crystal	space group	theory	remark	net spin moment [μB/atom]
Cs6Mn3Cl14	P3	r2SCANh	the magnetic order is undecided	0.57